Simulation summary

1. H at the Ir(111)/β-Si₃N₄(0001) coincidence interface, energetically preferred interstitial site, solute coverage of one atom per 1.60 nm², surface unit cells matched 25:3, relative rotation 30°, 3.2% and 3.2% strain on Si₃N₄: r²SCAN (remark: not checked against measurements; an idealized interface, with no sites tried inside the Si3N4) solute segregation energy, referenced to an interstitial site in bulk Ir (negative values favour segregation) -2.00 eV